DFT results

With DFT-PBEsol, we obtain for the W6Ni7 (10-11) surface in R-3m (12.1 Å film) an E_surf of 3.35 J m⁻².
Calculations on ZrVB4 in P6/mmm with DFT (r2SCAN) yield a spectral reflectance at 589 nm of 52.39 %, a RI at 589 nm of 2.631, a RI at 193 nm of 1.924 and an imaginary refractive index (193 nm) of 1.737.
Calculations on the Y3CoTe (010) surface in P21/m (11.6 Å film) with DFT-PBEsol yield a work function Φ of 3.10 eV.
Calculations on RbAlSbH in R3m with DFT (r2SCAN) yield a harmonic average of the effective mass of holes over crystal directions of 0.282 m_0.
With DFT (r2SCAN), we obtain for the neutral V_As defect in SrAg6As2 in P4/mmm (36-atom cell) a DOS within ~0.4 eV of E_F of 0.278 states/eV per atom.
Calculations on the MgY2 (001) surface in Cmcm (13.5 Å film) with DFT (r2SCAN) yield a mean nearest-neighbour (NN) spacing of 3.285 angstrom, a slab thickness between the outermost nuclei of 11.04 angstrom and a smallest interatomic separation of 3.240 angstrom.
With r2SCAN+D3(BJ)-ATM, we obtain for Au2Ag2In in R3m a DOS within ~0.4 eV of E_F of 0.304 states/eV per atom.
With DFT (r2SCAN), we obtain for Cd4SiGeSe8 in Amm2 a conduction-band effective mass of 0.20 m_0.
Calculations on the V5Mo3 (110) surface in P4/mmm (6.4 Å film) with hybrid DFT (HSE06) (remark: doubtful: it includes the strain energy of another functional's geometry) yield an E_surf of 2.97 J m⁻².
Calculations on the SrIn2I4 (110) surface in C2/m (13.3 Å film) with r2SCAN-L yield a CBM depth below vacuum of 2.59 eV.
With DFT (r2SCAN), we obtain for the MgCo5Ga4 (110) surface in P4/mmm (6.1 Å film) a magnetic moment per atom of 0.48 μB per atom.
With DFT-PBEsol, we obtain for Ba6Au3AsP2 in Immm a θ_D from elastic constants of 196.8 K.